When vacant O site near the boundary between non-crystalline HfO$_2$ and non-crystalline SiO$_2$ (d$_{int}$ = 1.5 Å (in a-SiO$_2$, from interface #1)) is calculated with HISS (remark: one site in one model; the carrier is trapped on other atoms nearby; the same calculation in HSE06 missed its lab check), the (0/-1) charge transition level above the VBM of amorphous HfO$_2$ is 5.91 eV and the (-1/-2) charge transition level above the VBM of amorphous HfO$_2$ is 6.04 eV.